First-principles data

Crystal; System; Method; Remark; Molybdenum 3d5/2 electron binding energy below the Fermi level after calibration against a single experimental peak [eV]; Mo 3d5/2 binding energy shift relative to the substrate peak [eV]; Mo 3d5/2 initial-state shift vs. the substrate line [eV]; Mo 3d5/2 final-state shift vs. the substrate line [eV]
bare Mo(110); "surface Mo atom (bonded to 10 Mo, and to Cl and Ta of the adsorbate; 0.1 Å above the adsorbate-free surface's top heavy atom; one of 2 alike) beside the adsorbed product of the step TaCl5 → TaCl4* + Cl*, coverage 0.89 per nm²"; r²SCAN ΔSCF on r²SCAN+rVV10 geometries; "its lab check passed, but had no case like this; the product may have lower forms"; 227.87; -0.03; 0.12; -0.15